Relaxed structures from a DFT study of these cases:
- WOCl4 adsorbed on a full inhibitor layer of aniline (bound by aniline → C6H6N* + ½ H2; 2.7 per nm²) on bare W(110)
- the reaction WOCl4 → WOCl3* + Cl* at a full inhibitor layer of aniline (bound by aniline → C6H6N* + ½ H2; 2.7 per nm²) on bare W(110)
- the reaction [C6H6N]* + WOCl4 → Cl* + [C6H6N]WOCl3* at a full inhibitor layer of aniline (bound by aniline → C6H6N* + ½ H2; 2.7 per nm²) on bare W(110)
- WOCl4 adsorbed on a full inhibitor layer of aniline (bound by aniline → C6H6N* + ½ H2; 2.7 per nm²), less one molecule per cell, on bare W(110)
- the reaction WOCl4 → WOCl3* + Cl* at a full inhibitor layer of aniline (bound by aniline → C6H6N* + ½ H2; 2.7 per nm²), less one molecule per cell, on bare W(110)

They can include metastable forms and reference structures, such as a clean host or a free molecule. Learned potentials proposed many of the starting structures, and made any amorphous part.

A slab (C18Cl4H18N3OW85), relaxed in r2SCAN+rVV10 with the first 42 atoms held:
129
Lattice="12.9382 0 0 -5.9863 11.47 0 0 0 25" pbc="T T F"
W 3.862 0.273 6
W 11.586 0.819 6
W 6.373 1.365 6
W 1.159 1.912 6
W 8.883 2.458 6
W 3.669 3.004 6
W -1.545 3.55 6
W 6.179 4.096 6
W 0.965 4.643 6
W 8.69 5.189 6
W 3.476 5.735 6
W -1.738 6.281 6
W 5.986 6.827 6
W 0.772 7.374 6
W 8.497 7.92 6
W 3.283 8.466 6
W -1.931 9.012 6
W 5.793 9.558 6
W 0.579 10.104 6
W -4.635 10.651 6
W 3.09 11.197 6
W 0 0 8.235
W 7.724 0.546 8.235
W 2.51 1.092 8.235
W 10.235 1.639 8.235
W 5.021 2.185 8.235
W -0.193 2.731 8.235
W 7.531 3.277 8.235
W 2.317 3.823 8.235
W 10.042 4.37 8.235
W 4.828 4.916 8.235
W -0.386 5.462 8.235
W 7.338 6.008 8.235
W 2.124 6.554 8.235
W -3.09 7.101 8.235
W 4.635 7.647 8.235
W -0.579 8.193 8.235
W 7.145 8.739 8.235
W 1.931 9.285 8.235
W -3.283 9.832 8.235
W 4.441 10.378 8.235
W -0.772 10.924 8.235
W 3.873 0.271 10.439
W 0.751 7.382 10.45
W 3.285 8.452 10.434
W 0.592 10.11 10.427
W 3.12 11.176 10.429
W 11.592 0.83 10.452
W 6.356 1.36 10.462
W 1.152 1.917 10.523
W 8.883 2.457 10.485
W 3.645 3.011 10.475
W -1.545 3.549 10.458
W 6.205 4.088 10.473
W 0.972 4.635 10.469
W 8.69 5.202 10.487
W 3.462 5.741 10.477
W -1.756 6.269 10.5
W 5.998 6.819 10.472
W 8.483 7.908 10.492
W -1.93 9.014 10.492
W 5.804 9.551 10.51
W -4.625 10.653 10.494
W 7.844 0.508 12.619
W 10.248 1.653 12.619
W 4.841 4.866 12.639
W -0.451 5.467 12.634
W 2.094 6.556 12.611
W -0.557 8.297 12.637
W -3.292 9.865 12.619
W 4.415 10.408 12.589
W 2.629 1.084 12.697
W 5.008 2.165 12.652
W -0.15 2.755 12.656
W 7.471 3.25 12.681
W 9.988 4.354 12.718
W 4.623 7.63 12.709
W 7.098 8.743 12.669
W 1.924 9.247 12.651
W -0.697 10.929 12.699
W 12.808 0.004 12.81
W 2.266 3.902 12.84
W 7.327 6.006 12.764
W -3.169 7.146 12.799
O -1.177 6.853 13.922
N 6.243 2.134 14.361
N 1.019 3.086 14.43
N 2.556 5.573 14.399
C 6.552 0.728 14.552
C 3.926 5.977 14.593
C -5.064 10.356 14.605
C -3.716 11.032 14.58
C 1.053 1.688 14.658
C 2.346 10.484 14.738
C 7.957 0.428 14.778
C 2.328 1.02 14.817
C 4.855 4.887 14.819
C -0.05 9.82 14.826
Cl 10.202 2.962 14.867
C 6.265 5.228 14.874
W -2.485 5.597 14.921
C 6.702 6.585 14.939
C 4.303 7.343 14.902
C 5.703 7.652 14.893
C 1.368 9.438 14.865
C -0.457 11.208 14.866
C -0.177 1.03 14.985
H 7.902 9.321 14.954
H 3.355 10.267 15.1
H -2.936 10.484 15.111
C 6.719 11.1 15.054
H 6.07 2.644 15.227
H 0.597 3.648 15.178
H 1.964 5.582 15.231
H 11.937 1.629 15.337
H 6.947 4.504 15.305
H 3.586 8.017 15.348
H -0.741 9.111 15.277
H 4.648 0.038 15.418
H 8.551 1.127 15.352
H 4.477 4.019 15.351
Cl -3.138 7.899 15.37
H 1.611 8.546 15.433
H 5.98 8.586 15.366
H 3.027 1.433 15.538
H 7.591 6.783 15.518
H 5.873 10.603 15.51
Cl -0.467 5.288 16.241
Cl 9.046 5.093 16.715

A slab (C18Cl4H18N3OW85), relaxed in r2SCAN+rVV10 with the first 42 atoms held:
129
Lattice="12.9382 0 0 -5.9863 11.47 0 0 0 25" pbc="T T F"
W 3.862 0.273 6
W 11.586 0.819 6
W 6.373 1.365 6
W 1.159 1.912 6
W 8.883 2.458 6
W 3.669 3.004 6
W -1.545 3.55 6
W 6.179 4.096 6
W 0.965 4.643 6
W 8.69 5.189 6
W 3.476 5.735 6
W -1.738 6.281 6
W 5.986 6.827 6
W 0.772 7.374 6
W 8.497 7.92 6
W 3.283 8.466 6
W -1.931 9.012 6
W 5.793 9.558 6
W 0.579 10.104 6
W -4.635 10.651 6
W 3.09 11.197 6
W 0 0 8.235
W 7.724 0.546 8.235
W 2.51 1.092 8.235
W 10.235 1.639 8.235
W 5.021 2.185 8.235
W -0.193 2.731 8.235
W 7.531 3.277 8.235
W 2.317 3.823 8.235
W 10.042 4.37 8.235
W 4.828 4.916 8.235
W -0.386 5.462 8.235
W 7.338 6.008 8.235
W 2.124 6.554 8.235
W -3.09 7.101 8.235
W 4.635 7.647 8.235
W -0.579 8.193 8.235
W 7.145 8.739 8.235
W 1.931 9.285 8.235
W -3.283 9.832 8.235
W 4.441 10.378 8.235
W -0.772 10.924 8.235
W 3.872 0.265 10.444
W 11.592 0.838 10.439
W 3.288 8.449 10.425
W 0.582 10.095 10.44
W 3.118 11.179 10.42
W 6.364 1.362 10.478
W 1.155 1.92 10.522
W 8.883 2.464 10.509
W 3.652 3.003 10.472
W -1.553 3.556 10.464
W 6.204 4.08 10.46
W 0.979 4.636 10.468
W 8.694 5.181 10.501
W 3.467 5.739 10.477
W -1.748 6.289 10.494
W 5.997 6.813 10.462
W 0.753 7.387 10.452
W 8.478 7.918 10.469
W -1.937 9.021 10.488
W 5.803 9.555 10.502
W -4.631 10.657 10.496
W 7.822 0.455 12.626
W 10.238 1.666 12.612
W 5.027 2.152 12.648
W 4.861 4.852 12.63
W -0.426 5.487 12.609
W 2.135 6.549 12.61
W 1.937 9.236 12.631
W -3.292 9.853 12.641
W 4.404 10.417 12.572
W 2.618 1.058 12.701
W -0.165 2.771 12.661
W 7.305 5.991 12.724
W -3.214 7.133 12.685
W 4.623 7.628 12.698
W -0.539 8.225 12.714
W 7.061 8.753 12.657
W -0.717 10.891 12.715
W 12.789 0.026 12.795
W 7.519 3.214 12.788
W 2.309 3.891 12.823
W 10.085 4.45 12.783
O -0.357 6.885 14.259
N 6.217 2.097 14.384
N 1.04 3.152 14.391
N 2.625 5.549 14.39
C 6.509 0.684 14.558
C 1.006 1.77 14.649
Cl 9.413 2.981 14.606
C 3.988 5.971 14.594
C -5.157 10.449 14.636
C -3.797 11.091 14.619
C 2.285 10.405 14.741
C 7.907 0.349 14.781
C 2.261 1.077 14.815
C 4.941 4.902 14.818
W -2.018 5.968 14.842
C 1.298 9.371 14.844
C -0.113 9.786 14.83
C -0.26 1.157 14.94
C 6.348 5.269 14.894
C 6.756 6.634 14.917
C 4.337 7.346 14.884
C 5.736 7.684 14.859
C -0.506 11.179 14.877
Cl -3.03 8.133 15.005
H 7.78 9.418 14.992
C 6.617 11.217 15.033
H 0.624 3.739 15.125
H 3.287 10.183 15.112
H 2.027 5.569 15.217
H -3.043 10.573 15.204
H 11.854 1.78 15.267
H 6.035 2.596 15.255
H 4.572 4.03 15.349
H 3.612 8.003 15.346
H 5.986 8.624 15.337
H -0.797 9.105 15.319
H 4.602 0.017 15.429
H 8.501 1.008 15.396
H 7.032 4.568 15.361
H 1.525 8.459 15.386
H 2.968 1.5 15.522
H 7.671 6.855 15.452
H 5.759 10.738 15.486
Cl -0.514 4.825 16.358
Cl 9.39 5.481 16.565

A slab (C18Cl4H18N3OW85), relaxed in r2SCAN+rVV10 with the first 42 atoms held:
129
Lattice="12.9382 0 0 -5.9863 11.47 0 0 0 25" pbc="T T F"
W 3.862 0.273 6
W 11.586 0.819 6
W 6.373 1.365 6
W 1.159 1.912 6
W 8.883 2.458 6
W 3.669 3.004 6
W -1.545 3.55 6
W 6.179 4.096 6
W 0.965 4.643 6
W 8.69 5.189 6
W 3.476 5.735 6
W -1.738 6.281 6
W 5.986 6.827 6
W 0.772 7.374 6
W 8.497 7.92 6
W 3.283 8.466 6
W -1.931 9.012 6
W 5.793 9.558 6
W 0.579 10.104 6
W -4.635 10.651 6
W 3.09 11.197 6
W 0 0 8.235
W 7.724 0.546 8.235
W 2.51 1.092 8.235
W 10.235 1.639 8.235
W 5.021 2.185 8.235
W -0.193 2.731 8.235
W 7.531 3.277 8.235
W 2.317 3.823 8.235
W 10.042 4.37 8.235
W 4.828 4.916 8.235
W -0.386 5.462 8.235
W 7.338 6.008 8.235
W 2.124 6.554 8.235
W -3.09 7.101 8.235
W 4.635 7.647 8.235
W -0.579 8.193 8.235
W 7.145 8.739 8.235
W 1.931 9.285 8.235
W -3.283 9.832 8.235
W 4.441 10.378 8.235
W -0.772 10.924 8.235
W 3.872 0.266 10.445
W 11.591 0.838 10.439
W 3.288 8.449 10.425
W 0.582 10.095 10.44
W 3.118 11.179 10.42
W 6.364 1.362 10.479
W 1.156 1.92 10.521
W 8.883 2.464 10.51
W 3.652 3.003 10.472
W -1.553 3.556 10.465
W 6.205 4.08 10.461
W 0.979 4.637 10.468
W 8.694 5.181 10.501
W 3.468 5.739 10.476
W -1.748 6.289 10.494
W 5.997 6.813 10.462
W 0.753 7.387 10.452
W 8.478 7.918 10.469
W -1.937 9.022 10.488
W 5.803 9.555 10.502
W -4.631 10.657 10.497
W 7.822 0.453 12.628
W 10.236 1.665 12.613
W 5.026 2.153 12.65
W 4.86 4.853 12.629
W -0.426 5.487 12.608
W 2.134 6.55 12.608
W 1.935 9.237 12.631
W -3.292 9.853 12.641
W 4.403 10.417 12.571
W 2.617 1.06 12.701
W -0.162 2.769 12.662
W 7.306 5.991 12.723
W -3.215 7.132 12.683
W 4.623 7.63 12.698
W -0.539 8.226 12.717
W 7.06 8.753 12.658
W -0.717 10.892 12.715
W 12.787 0.024 12.793
W 7.518 3.216 12.789
W 2.311 3.894 12.824
W 10.084 4.45 12.784
O -0.359 6.885 14.26
N 6.216 2.099 14.385
N 1.044 3.162 14.393
N 2.626 5.551 14.389
C 6.509 0.686 14.56
Cl 9.413 2.982 14.606
C 3.989 5.974 14.593
C -5.162 10.458 14.64
C -3.802 11.099 14.621
C 1.007 1.782 14.652
C 2.283 10.407 14.738
C 7.906 0.351 14.782
C 2.258 1.083 14.817
C 4.942 4.907 14.819
W -2.024 5.972 14.84
C 1.296 9.372 14.844
C -0.115 9.788 14.833
C -0.263 1.17 14.933
C 6.349 5.276 14.896
C 6.754 6.643 14.917
C 4.335 7.35 14.884
C 5.733 7.691 14.86
C -0.507 11.181 14.878
Cl -3.031 8.142 14.999
H 7.774 9.428 14.999
C 6.612 11.228 15.029
H 0.622 3.75 15.123
H 3.285 10.183 15.11
H 2.028 5.569 15.217
H -3.047 10.579 15.204
H 11.854 1.794 15.262
H 6.03 2.598 15.255
H 3.607 8.004 15.345
H 5.981 8.631 15.338
H -0.798 9.109 15.323
H 4.6 0.019 15.429
H 8.501 1.009 15.397
H 4.575 4.035 15.351
H 7.035 4.577 15.362
H 1.523 8.461 15.388
H 2.97 1.507 15.519
H 7.669 6.865 15.45
H 5.754 10.753 15.486
Cl -0.526 4.821 16.356
Cl 9.38 5.488 16.56
